Computed values

Formula & Symmetry & Case & Functional & Ionization potential [eV] \\
\hline
CaYCuSe3(001) & Cmcm, #63 & terminated by a half-occupied layer of CaCuSe over Se, from the bulk band edges & HSE06 hybrid DFT & 5.6 \\
Mg2CdSeS2(100) & Cmc2_1, #36 & terminated by MgS over MgS, from the bulk band edges & r2SCAN+rVV10 & 6.6 \\
CuGaGeTe4(100) & I-4, #82 & terminated by 2 Te over CuGaGe, from the bulk band edges & HSE06 hybrid DFT & 4.8 \\
KClO3(011) & Pnma, #62 & terminated by O over K, from the bulk band edges & r2SCAN meta-GGA & 6.9 \\
Y3GaS6(111) & Cmc2_1, #36 & terminated by GaS over S, from the bulk band edges & HSE06 hybrid DFT & 6.3 \\
β-AlF3(110) & - & terminated by a half-occupied layer of Al2F2 over 4 F, from the bulk band edges & r2SCAN meta-GGA & 11.7 \\
TlP5(010) & Pmc2_1, #26 & terminated by Tl over P, from the bulk band edges & HSE06 hybrid DFT & 5.0 \\
wolframite-type MgWO4(011) & P2/c, #13 & terminated by O over Mg, from the bulk band edges & HSE06 hybrid DFT & 7.4 \\
inverse spinel NiGa2O4(110) & P4_122, #91 & terminated by a half-occupied layer of Ga over NiGaO4, from the bulk band edges & r2SCAN+U & 6.4 \\
FeMoO4(010) & P2/c, #13 & terminated by 2 O over Mo, from the bulk band edges & HSE06 hybrid DFT & 7.1 \\
SrAlSiH(10-10) & P3m1, #156 & terminated by AlH over Si, from the bulk band edges & HSE06 hybrid DFT & 5.8 \\
Ti2Si2O7 & C2/m & (110) surface, ending in 2 O over Ti, from the bulk band edges & r2SCAN+U & 5.1 \\